At the DD-PBE0 on HSE06 geometries level, substitutional Hf on the Al site neighboring substitutional Mg on the Al site in θ-Al2O3 (charge -1, spin 1/2, on the Al site with 6 O at a mean 1.93 Å and the Al site with 6 O at a mean 1.93 Å, about C1 symmetry, nucleus: Al with 6 O at 1.80 to 1.98 Å, 3.06 Å from the atom with the most spin) shows a quadrupole coupling constant CQ(²⁷Al) of -4.80 MHz and a Voronoi spin population of the atom of 0.010 electrons.
At the PBEsol on HSE06 geometries level, substitutional Ca on the Al site neighboring substitutional Zn on the Al site in w-AlN (charge 0, spin 1, about C1 symmetry, nucleus: Al with 4 N at 1.86 to 1.90 Å, 1.9 Å from the atom with the most spin, the lower in isotropic coupling's size of 2 such) shows a quadrupole coupling constant CQ(²⁷Al) of 4.66 MHz and a Voronoi spin population of the atom of -0.002 electrons.